tetragonal SnIn3Pt4La2 (No. 115) by r²SCAN → unscreened free-electron (Drude) plasma energy 4.21 eV, minimum unscreened plasma energy over polarizations 2.99 eV, energy of the lowest plasmon mode 11.31 eV, plasmonic quality factor −ε_1/ε_2 at 633 nm 0.44, solar absorptance of an opaque sample 39 %, visible light transmission (VLT) through a 10 nm film 36 %
orthorhombic OsSr2KO5 (No. 71) by r²SCAN → conduction-band density-of-states effective mass 6.6 m₀, CB effective density of states at 300 K 4.3e+20 cm⁻³, separation between the lowest conduction band and the next one of the same spin 0.03 eV, hole mass 13 m₀, m*_DOS,h 8.1 m₀, effective density of states at the valence band edge at 300 K 5.8e+20 cm⁻³
HfZr3C2Sb2 (P3m1) by r²SCAN → theoretical energy gap including spin-orbit interaction 0.00 eV
Mg8Mn3O11 (R-3m) by r2SCAN+U → shortest Mg–O bond length 2.10 Å, shortest Mn–O bond length 2.20 Å
rhombohedral CeTlSe2 (No. 166) by r2SCAN+rVV10 → mean Bader effective charge Q_B of Tl 0.56 e, mean Bader effective charge Q_B of Ce 1.79 e, mean Bader effective charge Q_B of Se -1.18 e
trigonal OsBiSrO6 (No. 163) by r²SCAN → mean Bader basin volume V_Bader of Sr 17.8 Å3, mean Bader basin volume V_Bader of Bi 17.1 Å3, mean Bader basin volume V_Bader of Os 9.8 Å3, mean Bader basin volume V_Bader of O 15.5 Å3
triclinic C15H16O4S (No. 2) by r2SCAN+rVV10 → convex hull distance ΔE_hull 205 meV/atom, energy of cohesion 4.87 eV/atom, theoretical density 1.46 g cm⁻³
orthorhombic H3PO3 (No. 33) by r2SCAN+rVV10 shifted to the HSE06 gap → E_onset (direct absorption, α = 1/μm) 9.10 eV, theoretical absorption onset energy minus bandgap 0.07 eV, E_onset (direct absorption, α = 10/μm) 9.19 eV, direct-transition absorption coefficient α(589 nm) 0.00 per μm, theoretical maximum power conversion efficiency of a 0.5 μm thick solar cell from direct absorption 0.0 %